Computed values

With LAK on r²SCAN geometries, we obtain for an O atom (bonded to 4 Zn; 2.87 Å from the defect) at an O vacancy (charge +2; the missing O was bonded to 2 In and 1 Zn; nearest metals Zn at 2.4 Å, Zn at 2.8 Å, In at 2.9 Å, Ga at 3.9 Å and Zn at 4.0 Å) in amorphous InGaZnO4 of low density (4.75 g/cm³) (remark: such values missed their lab check; a learned potential made the glass; includes a lasting rearrangement of the glass; the sign means little, as η is near 1) a ¹⁷O C_Q of 1.98 MHz.